Computed values

formula, case, theory, remark, length of the shortest ruthenium–aluminum bond [Å], length of the longest ruthenium–aluminum bond [Å], minimum Ru–Ru bond length [Å], upper end of the Ru–Ru bond-length range [Å], surface–adsorbate Ru–N bond length [Å], surface–adsorbate Ru–Ta bond length [Å]
bare RuAl(110), "surface Ru atom (bonded to 6 Al and 4 Ru, and to N and Ta of the adsorbate; 0.3 Å above the adsorbate-free surface's top heavy atom; one of 2 alike) beside reacted Ta(NMe2)5 (split into C8H24N4Ta (on Al and Ru), C2H5N (on Al and Ru) and H (on Ru)), coverage 1.00 per nm²", r2SCAN+rVV10, other products may be lower, 2.52, 2.81, 2.91, 3.24, 2.22, 2.69